Within TPSS, ZnHgMgO3 [#156] (remark: doubtful: the gap is so narrow that the bands may be crossed or inverted) is found to have a calculated smallest valence-to-conduction band gap at the same k-point of 0.213 eV.
Within PBEsol, K2TaNbO6 [P4/mmm] is found to have a calculated smallest valence-to-conduction band gap at the same k-point of 1.833 eV.
Within PBE, Al5In2BN8 [#156] (under 4.5 GPa) is found to have a calculated smallest valence-to-conduction band gap at the same k-point of 0.959 eV.
Within HSEsol, Li3SrAlTe4 [P-43m] (+2% biaxial strain in the (001) plane, other dimensions held) is found to have a calculated smallest valence-to-conduction band gap at the same k-point of 1.944 eV.
Within HSE06, Pb2LuAsO6 [#123] (under 20 GPa) is found to have a calculated smallest valence-to-conduction band gap at the same k-point of 1.259 eV.
GeSi2O6 [#5] was studied in GW (G0W0@PBE), where its calculated smallest valence-to-conduction band gap at the same k-point equals 8.165 eV.
Experimentally, unstrained H2 (solid, P63/mmc) has a band gap of 15.0 eV (solid molecular hydrogen). Within HSE06, H [#139] (uniaxial [001] strain of -2.4%) is found to have a calculated smallest valence-to-conduction band gap at the same k-point of 11.21 eV.
Within MS2, a two-dimensional structure of ordered GeS0.5Se1.5 (remark: doubtful: the gap is so narrow that the bands may be crossed or inverted) is found to have a calculated smallest valence-to-conduction band gap at the same k-point of 0.283 eV.